Within DFT-PBEsol, Pd diffusion along the coincidence interface between Cu (111) and Ru (0001) (surface cell ratio 13:12, misorientation 16.1°, Ru strain ε1 = -2.7%, ε2 = -2.7%) (remark: the same calculation in r2SCAN missed its lab check; an idealized interface) is found to have an E_seg relative to the most stable bulk Cu site (negative = bound) of 0.02 eV.
a single V adatom on uncoated GaN(101̄0) was studied in transition-state theory on PBEsol with r2SCAN+rVV10's prefactor (remark: the same calculation in r2SCAN+rVV10 missed its lab check on barriers; the adatom is metastable, as it's lower once it enters or rearranges the surface; assumes that the spin changes freely along the path; functionals disagree on its spin), where its adatom hop rate per path along the easy diffusion direction at 25 °C equals 0.011 s⁻¹, its adatom hop rate per path along the easy diffusion direction at 100 °C equals 11 s⁻¹, its adatom hop rate per path along the easy diffusion direction at 250 °C equals 28000 s⁻¹ and its adatom hop rate per path along the easy diffusion direction at 400 °C equals 2.2e+06 s⁻¹.